Simulation summary

| crystal | symmetry | theory | result |
|---|---|---|---|
| MnTiF6·6H2O | R-3 | r²SCAN+U+rVV10 shifted to the HSE06 gap | RI (long-wavelength limit) 1.46; high-frequency dielectric constant 2.14; refractive index at 589 nm 1.48; Δn (long-wavelength limit) 0.013; birefringence at 589 nm 0.012; Abbe number (νd) 39 |
| CsReF6 | R-3 | r2SCAN | average volume of cesium atoms by Bader partitioning 35.5 Å3; average volume of rhenium atoms by Bader partitioning 10.1 Å3; average volume of fluorine atoms by Bader partitioning 16.3 Å3 |
| BaCoGa | P4/nmm | r²SCAN+rVV10 | L* value 73; a* (CIELAB colour) -3; b* 7; colour coordinate C* (CIELAB) 7 |
| La4FeO8 | Cmmm | r²SCAN+U | electron DOS mass mde 24 m0; effective density of states in the conduction band at 300 K 3e+21 cm⁻³; separation between the lowest conduction band and the next one of the same spin 0.00 eV; effective mass of a hole (m*h) 4.4 m0; effective hole mass for density of states calculations 7.0 m0; effective density of states for holes at T = 300 K 4.6e+20 cm⁻³ |